Simulation summary

LAK on r2SCAN geometries run on niobium-doped GeO2 in the rutile (P42/mnm) structure (Nb on 2.08% of Ge sites, 7.5×10²⁰ Nb atoms per cm³), periodic array of neutral dopants, at the undoped r2SCAN lattice, no spin-orbit coupling (remark: not checked against measurements) finished: calculated first moment of the majority-spin Nb d-derived in-gap band, measured from the VBM = 2.36 eV, calculated onset of the majority-spin Nb d-derived gap states above the VBM = 2.36 eV, calculated majority-spin Nb d gap-level top, E − E_VBM = 2.37 eV, electron filling of the spin-majority Nb d-derived gap level = 100 %, percentage of the majority-spin Nb d level in the gap residing on Nb = 81 %